| compound | space group | case | method | remark | result |
|---|---|---|---|---|---|
| rhombohedral LaAlO$_{3}$ | R$\bar{3}$c | Ca–Ca complex (Ca$_{\mathrm{La}}$–Ca$_{\mathrm{La}}$), in its lowest form at each charge | HSE06 | rough, as the host's stress is far from linear; not checked against measurements | relaxation volume for q = -1, E$_{F}$ at the VBM -3.6 Å^3; defect relaxation volume in charge state -1 at E$_{F}$ = E$_{CBM}$ -2.2 Å^3 |
| α-Al$_{2}$O$_{3}$ | - | F–C complex (F$_{\mathrm{O}}$–C$_{\mathrm{O}}$), in its lowest form at each charge | DD-r²SCAN | the pair may not be bound; not checked against measurements | relaxation volume for q = +2, E$_{F}$ at the VBM 7.8 Å^3; defect relaxation volume in charge state +2 at E$_{F}$ = E$_{CBM}$ 23.9 Å^3 |